Calculated properties

At the r²SCAN level, La2O2(SeO4) (C2/c, monoclinic) shows a specific heat c_v at 298 K of 0.386 kJ/(kg K).

At the r²SCAN level, AgCd2GaS4 (Pmn21) shows a specific heat c_v at 298 K of 0.346 kJ/(kg K).

At the r²SCAN level, Sc2GeS4 (Pnma, orthorhombic) shows a specific heat c_v at 298 K of 0.546 kJ/(kg K).

At the r²SCAN level, SrCuO2 (Cmcm) shows a specific heat c_v at 298 K of 0.458 kJ/(kg K).

According to r2SCAN+rVV10, AgCuIn2Te4 (silver copper indium telluride) (I-4, tetragonal) has a specific heat c_v at 298 K of 0.213 kJ/(kg K).

According to r²SCAN, LiDySe2 (lithium dysprosium selenide) (R-3m, rhombohedral) has a specific heat c_v at 298 K of 0.292 kJ/(kg K).

According to r²SCAN, HgBeS2 (mercury beryllium sulfide) (Pna2_1, orthorhombic) has a specific heat c_v at 298 K of 0.308 kJ/(kg K).

At the r2SCAN+rVV10 level, YVSe4 (yttrium vanadium selenide) (P-1, triclinic) shows a specific heat c_v at 298 K of 0.306 kJ/(kg K).

According to r²SCAN, NaYO2 (C2/c) has a specific heat c_v at 298 K of 0.582 kJ/(kg K).

According to r2SCAN+rVV10, AgCd2GaSe2S2 (Cm, monoclinic) has a specific heat c_v at 298 K of 0.301 kJ/(kg K).

According to r²SCAN, Pb2(SeO4)F2 (C2/c, monoclinic) has a specific heat c_v at 298 K of 0.310 kJ/(kg K).

According to r²SCAN, MgB2O4 (C2/c) has a specific heat c_v at 298 K of 0.837 kJ/(kg K).

At the r²SCAN level, RuTe2 (ruthenium telluride) (Pa-3, cubic) shows a specific heat c_v at 298 K of 0.199 kJ/(kg K).

At the r2SCAN+rVV10 level, CsKNaSb (cesium potassium sodium antimonide) (P-3m1, trigonal) shows a specific heat c_v at 298 K of 0.309 kJ/(kg K).

At the r2SCAN+rVV10 level, Ge3AsP2 (C2/m, monoclinic) shows a specific heat c_v at 298 K of 0.378 kJ/(kg K).

According to r2SCAN+rVV10, RbLiCl2 (Cmcm) has a specific heat c_v at 298 K of 0.567 kJ/(kg K).

According to r²SCAN, BiGa2Al(BO3)4 (C2, monoclinic) has a specific heat c_v at 298 K of 0.504 kJ/(kg K).

According to r2SCAN+rVV10, BaSrTeSe (R3m) has a specific heat c_v at 298 K of 0.227 kJ/(kg K).

According to r2SCAN+rVV10, Bi2Se3 (bismuth selenide) (P2_1/m, monoclinic) has a specific heat c_v at 298 K of 0.186 kJ/(kg K).

At the r²SCAN level, LiTiO(AsO4) (Pnma, orthorhombic) shows a specific heat c_v at 298 K of 0.685 kJ/(kg K).

At the r2SCAN+rVV10 level, ordered Mg0.25Cd0.75S (P-43m, cubic) shows a specific heat c_v at 298 K of 0.372 kJ/(kg K).

According to r2SCAN+U, ZnNiPtO4 (zinc nickel platinum oxide) (Imma, orthorhombic) has a specific heat c_v at 298 K of 0.342 kJ/(kg K).

According to r²SCAN, CsNa3Li12Ge4O16 (I4/m, tetragonal) has a specific heat c_v at 298 K of 0.808 kJ/(kg K).

At the r²SCAN level, o-HfO2 (Pca2_1, orthorhombic) shows a specific heat c_v at 298 K of 0.268 kJ/(kg K).